YSc4AlInN7 [Cm] by SevenNet-0 (machine-learned potential) → heat of formation -1.45 eV atom⁻¹
intermetallic PdSn4 [Ccce] by GGA-PBEsol → near-Fermi-level density of states (DOS, window half-width ≈ 0.2 eV) 0.329 states/eV per atom